Within r2SCAN, AgAlGeO4 (I-4) (+1.2% biaxial strain in the (001) plane) (remark: doubtful) is found to have a direction-averaged hole mass mh (harmonic mean) of 4.986 m₀. Within MS1, Fe5Pb (P4/mmm) is found to have a formation energy of 0.23 eV atom⁻¹.